1. cinnabar CdTe, in the HgTe lattice: GGA-PBE theoretical minimum vertical band gap 0.299 eV; vs expt.: unstrained CdTe (F-43m): band gap 1.5 eV (bulk)
2. SiO<sub>2</sub> (No. 181), (0001) in-plane biaxial strain of -1.6%: r2SCAN+rVV10 (remark: doubtful) hole eff. mass (directional harmonic avg.) 2.207 m₀
3. IrPt (No. 166): MACE-MPA-0 (machine-learned potential) energy relative to the Cmmm phase -137.4 meV per atom
4. LiYTa (No. 194), in the LiScTa lattice: GGA-PBE mean nearest-neighbor separation 2.672 Å, average nearest-neighbor distance at the 11-coordinate Y site 2.973 Å
5. CdCl<sub>2</sub> (No. 166), (0001) in-plane biaxial strain of +3%: PBE+D3 ΔE vs. the undeformed cell 8.405 meV per atom, average of the two in-plane principal stresses (tension taken as positive) 1.876 GPa
6. zinc-blende BP (F-43m): GGA-PBE static dielectric constant 9.3; vs expt.: static permittivity 11 (cubic, 298 K)
7. MgCdZn2O4 (Amm2): GGA-PBE (remark: doubtful) relative permittivity ε<sub>r</sub> (electronic contribution, averaged over directions) 5.022, polarization-averaged long-wavelength refractive index 2.241
8. AlVO<sub>4</sub> (No. 186), in the AlPO<sub>4</sub> lattice: HSE03 theoretical minimum vertical band gap 5.220 eV